| Compound | System | Method | Remark | Net Bader charge on the adsorbate [e] | Work function change on adsorption [eV] | Highest harmonic wavenumber of the adsorbate [cm-1] |
|---|---|---|---|---|---|---|
| MoCl5 on Al-precovered Mo(321) (5.4 Al/nm²) | slab cell with a surface area of 1.11 nm² | rev-vdW-DF2 | it may split as it lands | -2.33 | 0.85 | 311 |